Computed values

Task: estimate the transition-state theory on r2SCAN+rVV10 result for the reaction Mo(cht)(CO)3 → Mo(cht)(CO)2* + CO* (Mo(cht)(CO)3 = tricarbonyl(cycloheptatriene)molybdenum) at a full inhibitor layer of aniline (bound by aniline → C6H6N* + ½ H2; 2.6 per nm²) on bare Mo(110) (1.54 nm² cell, gas at 10 Pa) (remark: not checked against measurements; a higher saddle may lie on the way; from a constrained structure, not a true saddle; with estimated vibrations).
Answer: Arrhenius activation energy of the reaction from the adsorbed state at 250 °C 1.75 eV, log10 of the prefactor of the reaction from the adsorbed state in s⁻¹ at 250 °C 9.7, log10 k$_{fwd}$ (k$_{fwd}$ in s⁻¹, adsorbed reactant) at 250 °C -7.2, log10 of the back-reaction rate constant in s⁻¹ at 250 °C -2.4 and lg of the reactive collision probability at the surface at 250 °C -19.0

Task: estimate the transition-state theory on optB88-vdW//r2SCAN+rVV10 result for the reaction HfI4 → HfI3* + I* at a full inhibitor layer of ethanol (bound by EtOH → C2H5O* + ½ H2; 6.7 per nm²), less one molecule per cell, on clean (110) facet of W (supercell area 1.48 nm², p$_{gas}$ = 10 Pa) (remark: not checked against measurements; a lower path may exist; from a constrained structure, not a true saddle; the inhibitors move aside, over an unknown barrier; the reference layer relaxed to a lower form; the top may be a constrained point on the way into the layer; with estimated vibrations).
Answer: Arrhenius activation energy of the reaction from the adsorbed state at 250 °C 0.78 eV, log10 k$_{fwd}$ (k$_{fwd}$ in s⁻¹, adsorbed reactant) at 250 °C 5.4, log10 of the back-reaction rate constant in s⁻¹ at 250 °C 12.4 and log10 of the forward rate per site in s⁻¹ at 250 °C, ignoring the reverse reaction -3.3

Task: estimate the transition-state theory on rev-vdW-DF2//r2SCAN+rVV10 result for the reaction C3H9Si* + H2 → C3H10Si + H* at a full inhibitor layer of hexamethyldisilazane (bound by SiMe3(NHSiMe3) + H* → SiC3H9* + SiC3H11N; 0.7 per nm²) on methylated amorphous SiO$_{2}$ with 2.8 × 10¹⁴ Si-CH$_{3}$/cm² and 1.4 × 10¹⁴ OH/cm² (SiOCH model) (supercell area 1.45 nm², p$_{gas}$ = 10 Pa) (remark: r2SCAN+rVV10 missed its lab check on layers' densities and losses; one patch of a glass that a learned potential made; the slab may have a lower form).
Answer: Arrhenius activation energy of the reaction from the adsorbed state at 250 °C 2.54 eV, log10 k$_{fwd}$ (k$_{fwd}$ in s⁻¹, adsorbed reactant) at 250 °C -14.0, log10 of the back-reaction rate constant in s⁻¹ at 250 °C -2.6, Arrhenius activation energy for product desorption into the gas phase at 250 °C 0.34 eV, log10 of the desorption rate constant of the gaseous product in s⁻¹ at 250 °C 12.4 and lg of the reactive collision probability at the surface at 250 °C -27.0

Q: What does transition-state theory on r2SCAN+rVV10 give for the reaction RuO4 → RuO3* + O* at a full inhibitor layer of pivalic acid (bound by tBuCOOH → C5H9O2* + ½ H2; 3.4 per nm²), less one molecule per cell, on clean (111) facet of Cu (supercell area 1.48 nm², p$_{gas}$ = 10 Pa) (remark: not checked against measurements; the inhibitors move aside, over an unknown barrier; with estimated vibrations)?
A: The Arrhenius activation energy of the reaction from the adsorbed state at 250 °C is 0.91 eV, the log10 of the prefactor of the reaction from the adsorbed state in s⁻¹ at 250 °C is 13.2, the log10 k$_{fwd}$ (k$_{fwd}$ in s⁻¹, adsorbed reactant) at 250 °C is 4.4, the log10 of the back-reaction rate constant in s⁻¹ at 250 °C is 10.4 and the log10 of the forward rate per site in s⁻¹ at 250 °C, ignoring the reverse reaction is 4.0.

Task: estimate the transition-state theory on r2SCAN+rVV10 result for the reaction Mo(C6H6)2 → Mo(C6H6)* + C6H6 on amorphous WO$_{3}$ with an OH density of 4.1 nm⁻², as a model of native W oxide (supercell area 1.46 nm², p$_{gas}$ = 10 Pa) (remark: this method missed its lab check on sticking probabilities; a lower path may exist; an electron probably moves on adsorption; an upper limit; from a constrained structure, not a true saddle; may be too low, as electrons probably enter the slab's coarsely sampled conduction band; one patch of a glass that a learned potential made; the adsorbed molecule is an ion; with estimated vibrations).
Answer: Arrhenius activation energy of the reaction from the adsorbed state at 250 °C 1.22 eV, log10 of the prefactor of the reaction from the adsorbed state in s⁻¹ at 250 °C 12.3 and log10 k$_{fwd}$ (k$_{fwd}$ in s⁻¹, adsorbed reactant) at 250 °C 0.5

Q: What does transition-state theory on rev-vdW-DF2//r2SCAN+rVV10 give for the reaction [C2H3O2]* + Mo(PhEt)2 → [C2H3O2]Mo(PhEt)* + PhEt (Mo(PhEt)2 = bis(ethylbenzene)molybdenum) at a full inhibitor layer of acetic acid (bound by AcOH + OH* → C2H3O2* + H2O; 5.4 per nm²) on a-Al$_{2}$O$_{3}$ with an OH site density of 7.2 sites/nm² (supercell area 1.11 nm², p$_{gas}$ = 10 Pa) (remark: not checked against measurements; an unconfirmed saddle; one patch of a glass that a learned potential made; the reference layer relaxed to a lower form; the slab has a lower form; with estimated vibrations)?
A: The Arrhenius activation energy of the reaction from the adsorbed state at 250 °C is 1.44 eV, the log10 k$_{fwd}$ (k$_{fwd}$ in s⁻¹, adsorbed reactant) at 250 °C is -0.9 and the lg of the reactive collision probability at the surface at 250 °C is -14.0.

Task: estimate the transition-state theory on r2SCAN+rVV10 result for the reaction [C5H7O2]* + RuCpEt(CO)2 → [C5H7O2]Ru(C5H5)Et(CO)* + CO (RuCpEt(CO)2 = dicarbonyl(cyclopentadienyl)(ethyl)ruthenium) at a full inhibitor layer of acetylacetone (enol) (bound by Hacac + NH2* → C5H7O2* + NH3; 3.4 per nm²) on amorphous Si$_{3}$N$_{4}$ surface with 4.3 NH$_{2}$ nm⁻² and 4.3 NH nm⁻² (supercell area 1.16 nm², p$_{gas}$ = 10 Pa) (remark: not checked against measurements; an unconfirmed saddle; its edge-sharing tetrahedra may be unusually reactive; one patch of a glass that a learned potential made; the slab has a lower form; with estimated vibrations).
Answer: Arrhenius activation energy of the reaction from the adsorbed state at 250 °C 2.22 eV, log10 of the prefactor of the reaction from the adsorbed state in s⁻¹ at 250 °C 11.4, log10 k$_{fwd}$ (k$_{fwd}$ in s⁻¹, adsorbed reactant) at 250 °C -10.1, log10 of the back-reaction rate constant in s⁻¹ at 250 °C 9.2 and lg of the reactive collision probability at the surface at 250 °C -22.7

Task: estimate the transition-state theory on ωB97M-V//r2SCAN+rVV10 result for the reaction C5H7O2* + H2 → Hacac + H* at a full inhibitor layer of acetylacetone (enol) (bound by Hacac + OH* → C5H7O2* + H2O; 3.1 per nm²) on a-Ta$_{2}$O$_{5}$ with an OH site density of 4.7 sites/nm² (supercell area 1.27 nm², p$_{gas}$ = 10 Pa) (remark: r2SCAN+rVV10 missed its lab check on layers' densities and losses; one patch of a glass that a learned potential made; the slab has a lower form).
Answer: Arrhenius activation energy of the reaction from the adsorbed state at 250 °C 1.30 eV, log10 k$_{fwd}$ (k$_{fwd}$ in s⁻¹, adsorbed reactant) at 250 °C -2.3, log10 of the back-reaction rate constant in s⁻¹ at 250 °C 12.5, Arrhenius activation energy for product desorption into the gas phase at 250 °C 1.05 eV, log10 of the desorption rate constant of the gaseous product in s⁻¹ at 250 °C 9.0 and lg of the reactive collision probability at the surface at 250 °C -18.1

Q: What does transition-state theory on optB88-vdW//r2SCAN+rVV10 give for the reaction Mo(NtBu)2(NMe2)2 → Mo(NtBu)2(NMe2)* + NMe2* (Mo(NtBu)2(NMe2)2 = bis(tert-butylimido)bis(dimethylamido)molybdenum) at a full inhibitor layer of butylphosphonic acid (bound by BuPO3H2 → PC4H10O3* + ½ H2; 5.6 per nm²) on clean (100)-oriented TiN surface (supercell area 1.78 nm², p$_{gas}$ = 10 Pa) (remark: not checked against measurements; a surface atom is drawn up, over an unknown barrier; from a constrained structure, not a true saddle; its electronic state is in doubt; the inhibitors move aside, over an unknown barrier; with estimated vibrations)?
A: The Arrhenius activation energy of the reaction from the adsorbed state at 250 °C is 9.31 eV, the log10 k$_{fwd}$ (k$_{fwd}$ in s⁻¹, adsorbed reactant) at 250 °C is -81.1 and the lg of the reactive collision probability at the surface at 250 °C is -94.0.

Q: What does transition-state theory on optB88-vdW//r2SCAN+rVV10 give for the reaction C3H9OSi* + H2O → C3H10OSi + OH* at a full inhibitor layer of (dimethylamino)trimethylsilane (bound by SiMe3(NMe2) + H* → SiC3H9* + C2H7N; 3.0 per nm²) on hydroxylated monoclinic ZrO2(-111), with 4.5 bridging OH per nm² (1.33 nm² cell, gas at 10 Pa) (remark: r2SCAN+rVV10 missed its lab check on layers' densities and losses; a higher saddle may lie on the way)?
A: The Arrhenius activation energy of the reaction from the adsorbed state at 250 °C is 0.80 eV, the log10 k$_{fwd}$ (k$_{fwd}$ in s⁻¹, adsorbed reactant) at 250 °C is 4.5, the log10 of the back-reaction rate constant in s⁻¹ at 250 °C is 11.6 and the lg of the reactive collision probability at the surface at 250 °C is -5.9.

Q: What does transition-state theory on rev-vdW-DF2//r2SCAN+rVV10 give for the reaction AlCl3 → AlCl2* + Cl* at a full inhibitor layer of (dimethylamino)trimethylsilane (bound by SiMe3(NMe2) → SiC5H14N* + ½ H2; 1.9 per nm²) on clean (0001) facet of Ru (supercell area 1.57 nm², p$_{gas}$ = 10 Pa) (remark: not checked against measurements; from a constrained structure, not a true saddle; the inhibitors move aside, over an unknown barrier; the top may be a constrained point on the way into the layer; with estimated vibrations)?
A: The Arrhenius activation energy of the reaction from the adsorbed state at 250 °C is 1.69 eV, the log10 k$_{fwd}$ (k$_{fwd}$ in s⁻¹, adsorbed reactant) at 250 °C is -2.8, the log10 of the back-reaction rate constant in s⁻¹ at 250 °C is -8.2 and the lg of the reactive collision probability at the surface at 250 °C is -7.9.

Q: What does transition-state theory on r2SCAN+rVV10 give for the reaction Ru(tmm)(CO)3 → Ru(tmm)(CO)2* + CO* (Ru(tmm)(CO)3 = tricarbonyl(trimethylenemethane)ruthenium) at a full inhibitor layer of (dimethylamino)trimethylsilane (bound by SiMe3(NMe2) → SiC5H14N* + ½ H2; 1.8 per nm²) on clean (111) facet of Pt (supercell area 1.67 nm², p$_{gas}$ = 10 Pa) (remark: not checked against measurements; from a constrained structure, not a true saddle; the inhibitors move aside, over an unknown barrier; the top may be a constrained point on the way into the layer; with estimated vibrations)?
A: The Arrhenius activation energy of the reaction from the adsorbed state at 250 °C is 0.85 eV, the log10 of the prefactor of the reaction from the adsorbed state in s⁻¹ at 250 °C is 12.1, the log10 k$_{fwd}$ (k$_{fwd}$ in s⁻¹, adsorbed reactant) at 250 °C is 3.9, the log10 of the back-reaction rate constant in s⁻¹ at 250 °C is -11.7 and the lg of the reactive collision probability at the surface at 250 °C is -9.6.

Task: estimate the transition-state theory on HSE06-D3(BJ)//r2SCAN+rVV10 result for the reaction Ge-H* + GeCl4 → Ge-Cl* + GeHCl3 on Ge(100)-(2×1), with one H on each dimer atom (1.28 nm² cell, gas at 10 Pa) (remark: r2SCAN+rVV10 missed its lab check on sticking probabilities; with estimated vibrations).
Answer: Arrhenius activation energy of the reaction from the adsorbed state at 250 °C 1.18 eV, log10 k$_{fwd}$ (k$_{fwd}$ in s⁻¹, adsorbed reactant) at 250 °C 1.1, log10 of the back-reaction rate constant in s⁻¹ at 250 °C -1.2 and lg of the reactive collision probability at the surface at 250 °C -10.6

Task: estimate the transition-state theory on optB88-vdW//r2SCAN+rVV10 result for the reaction O-H* + HfCl4 → O-HfCl3* + HCl at a full inhibitor layer of pyridine (bound by pyridine + H* → C5H6N*; 1.4 per nm²) on a-TiO$_{2}$ with an OH site density of 4.1 sites/nm² (supercell area 1.46 nm², p$_{gas}$ = 10 Pa) (remark: not checked against measurements; from a constrained structure, not a true saddle; includes a rearrangement of the surface; one patch of a glass that a learned potential made; the reference layer relaxed to a lower form; with estimated vibrations).
Answer: Arrhenius activation energy of the reaction from the adsorbed state at 250 °C 0.42 eV, log10 k$_{fwd}$ (k$_{fwd}$ in s⁻¹, adsorbed reactant) at 250 °C 9.0 and lg of the reactive collision probability at the surface at 250 °C 0.0

Task: estimate the transition-state theory on rev-vdW-DF2//r2SCAN+rVV10 result for the reaction HfCl4 → HfCl3* + Cl* on disordered RuO$_{2}$/Ru(0001) with 3.8 OH nm⁻², a stand-in for ruthenium's native oxide (supercell area 1.57 nm², p$_{gas}$ = 10 Pa) (remark: this method missed its lab check on sticking probabilities; from a constrained structure, not a true saddle; includes a change of the surface's moments; its electronic state is in doubt; one patch of a glass that a learned potential made; with estimated vibrations).
Answer: Arrhenius activation energy of the reaction from the adsorbed state at 250 °C 0.02 eV, log10 k$_{fwd}$ (k$_{fwd}$ in s⁻¹, adsorbed reactant) at 250 °C 11.6 and log10 of the forward rate per site in s⁻¹ at 250 °C, ignoring the reverse reaction 4.1

Q: What does transition-state theory on r2SCAN+rVV10 give for the reaction Hf(NMe2)4 → C8H23HfN4* + H* (by C-H scission; Hf(NMe2)4 = tetrakis(dimethylamido)hafnium) at a full inhibitor layer of (dimethylamino)trimethylsilane (bound by SiMe3(NMe2) → SiC5H14N* + ½ H2; 2.0 per nm²), less one molecule per cell, on clean (0001) facet of Co (supercell area 1.47 nm², p$_{gas}$ = 10 Pa) (remark: not checked against measurements; an unconfirmed saddle; with estimated vibrations)?
A: The Arrhenius activation energy of the reaction from the adsorbed state at 250 °C is 0.60 eV, the log10 of the prefactor of the reaction from the adsorbed state in s⁻¹ at 250 °C is 9.9, the log10 k$_{fwd}$ (k$_{fwd}$ in s⁻¹, adsorbed reactant) at 250 °C is 4.1, the log10 of the back-reaction rate constant in s⁻¹ at 250 °C is -1.8 and the lg of the reactive collision probability at the surface at 250 °C is -4.9.